Computed values

crystal & space group & method & result & experiment \\
\hline
CaLa$_{2}$Te$_{4}$ & I$\bar{4}$2d, No. 122 & r2SCAN+rVV10 & volumetric mass density 6.13 g/cm³; energy relative to the most stable decomposition products 19 meV/atom; atomisation energy per atom 4.83 eV per atom & - \\
Zn$_{3}$In$_{2}$Se$_{6}$ & R3, No. 146 & r2SCAN+rVV10 & volumetric mass density 5.38 g/cm³; energy relative to the most stable decomposition products 18 meV/atom; atomisation energy per atom 3.15 eV per atom & - \\
BaGeO3 & P21/c & DFT (r2SCAN) & volumetric mass density 5.16 g/cm³; energy relative to the most stable decomposition products 18 meV/atom; atomisation energy per atom 5.37 eV per atom & BaGeO3 (hexagonal): density 4.73 g/cm³ \\
NpCuGe & P6$_{3}$/mmc, No. 194 & DFT (r2SCAN) & volumetric mass density 10.32 g/cm³; energy relative to the most stable decomposition products -59 meV/atom; atomisation energy per atom 4.59 eV per atom; density of states at the Fermi level 0.28 per eV per atom & - \\
ZrGaGe & Cmcm, No. 63 & DFT (r2SCAN) & volumetric mass density 7.11 g/cm³; energy relative to the most stable decomposition products 35 meV/atom; atomisation energy per atom 4.74 eV per atom; density of states at the Fermi level 0.40 per eV per atom & - \\
Th6Mn23-type Hf$_{6}$Co$_{23}$ & - & DFT (r2SCAN) & volumetric mass density 10.84 g/cm³; energy relative to the most stable decomposition products -26 meV/atom; atomisation energy per atom 5.28 eV per atom; density of states at the Fermi level 0.69 per eV per atom & - \\
Ag$_{12}$Zn$_{12}$In$_{11}$IrSe$_{36}$ & P1, No. 1 & r2SCAN+rVV10 & volumetric mass density 5.76 g/cm³; energy relative to the most stable decomposition products 55 meV/atom; atomisation energy per atom 3.21 eV per atom; density of states at the Fermi level 0.00 per eV per atom & - \\
ordered Mg$_{0.5}$Zn$_{0.5}$S & Pna2$_{1}$, No. 33 & r2SCAN+rVV10 & volumetric mass density 3.06 g/cm³; energy relative to the most stable decomposition products 37 meV/atom; atomisation energy per atom 3.70 eV per atom & - \\